First-principles data

Ti$_2$CuAlPt (space group No. 38); PET-OMat-S (machine-learned potential) (remark: doubtful: the cell and its end members may not have kept one structure); alloy formation enthalpy from the I4mm parent compounds Ti$_2$CuAl$_2$ and Ti$_2$CuPt$_2$ -48.04 meV atom⁻¹